Simulation summary

According to r2SCAN, Hf2GaN in P63/mmc has an energy of the cheapest swap of two unlike atoms of 4.00 eV.

According to r2SCAN, NaSrSb in No. 62 (elements: metals) has an energy of the cheapest swap of two unlike atoms of 0.76 eV.

According to r2SCAN, CuNb3O8 in No. 14 has an energy of the cheapest swap of two unlike atoms of 1.08 eV.

According to r2SCAN+rVV10, CuIn3Sb2Te2 in No. 115 has an energy of the cheapest swap of two unlike atoms of 0.31 eV.

According to r2SCAN, ScCd3 in No. 194 has an energy of the cheapest swap of two unlike atoms of 1.34 eV.

According to r2SCAN, NbMnSi in No. 189 has an energy of the cheapest swap of two unlike atoms of 1.71 eV.

At the r2SCAN level, Ru2FeSi in Fm-3m shows an energy of the cheapest swap of two unlike atoms of 0.77 eV.

At the r2SCAN level, Hf4Mn2In5 in No. 55 (elements: metals) shows an energy of the cheapest swap of two unlike atoms of 0.53 eV.

According to HSE06, Ca4SnN4 in P-1 has an energy of the cheapest swap of two unlike atoms of 2.00 eV.

At the r2SCAN level, Mn2FeGa3 in No. 64 shows an energy of the cheapest swap of two unlike atoms of 0.01 eV.

At the r2SCAN+U level, CaFeO(AsO4) in No. 19 shows an energy of the cheapest swap of two unlike atoms of 1.90 eV.

At the r2SCAN level, Ag2HgSiSeS3 in No. 8 shows an energy of the cheapest swap of two unlike atoms of 0.12 eV.

At the r2SCAN level, Ir3Al in Imm2 shows an energy of the cheapest swap of two unlike atoms of 0.57 eV.

At the r2SCAN level, Y5Pt2Bi in No. 140 shows an energy of the cheapest swap of two unlike atoms of 1.18 eV.

According to r2SCAN, NiBe2 in Fddd has an energy of the cheapest swap of two unlike atoms of 1.38 eV.

At the r2SCAN+rVV10 level, Sn4Sb2P in R-3m shows an energy of the cheapest swap of two unlike atoms of 0.32 eV.

According to r2SCAN, FeCo5Ga2 in No. 123 (elements: metals) has an energy of the cheapest swap of two unlike atoms of 0.03 eV.

According to r2SCAN+rVV10, Bi2AsS2 in No. 12 has an energy of the cheapest swap of two unlike atoms of 0.54 eV.

At the r2SCAN+rVV10 level, CuHg2InSe4 in Cm shows an energy of the cheapest swap of two unlike atoms of -0.15 eV.

According to r2SCAN, Mn4Co8Ga3As in No. 166 has an energy of the cheapest swap of two unlike atoms of -0.41 eV.

At the r2SCAN level, ordered AgGa0.5Al0.5O2 in No. 13 (elements: metals) shows an energy of the cheapest swap of two unlike atoms of 0.00 eV.

At the r2SCAN+rVV10 level, La3MgBi5 in No. 193 shows an energy of the cheapest swap of two unlike atoms of 1.29 eV.

At the r2SCAN level, SrPd2Zn9 in No. 141 shows an energy of the cheapest swap of two unlike atoms of 0.19 eV.

At the r2SCAN level, ordered Ga0.5Al0.5Sb in No. 160 shows an energy of the cheapest swap of two unlike atoms of 0.00 eV.

At the LDA level, ZrIrSi in No. 62 (elements: metals) shows an energy of the cheapest swap of two unlike atoms of 2.63 eV.

At the r2SCAN+rVV10 level, BaLaAgSe3 in Cmcm shows an energy of the cheapest swap of two unlike atoms of 1.18 eV.

According to r2SCAN+rVV10, In2SnS in No. 122 has an energy of the cheapest swap of two unlike atoms of 0.83 eV.

At the r2SCAN+rVV10 level, Cu2ZnSiTeSe3 in No. 8 shows an energy of the cheapest swap of two unlike atoms of 0.16 eV.

According to r2SCAN, Y2Rh2Ga in No. 71 (elements: metals) has an energy of the cheapest swap of two unlike atoms of 1.32 eV.

According to r2SCAN, PrZn11 in No. 141 has an energy of the cheapest swap of two unlike atoms of 3.55 eV.

At the r2SCAN+rVV10 level, Y7Cu3Te12 in P1 (remark: another defect is cheaper) shows an energy of the cheapest swap of two unlike atoms of 1.06 eV.

At the r2SCAN level, ordered CuIn0.5Al0.5Se2 in No. 82 shows an energy of the cheapest swap of two unlike atoms of 0.07 eV.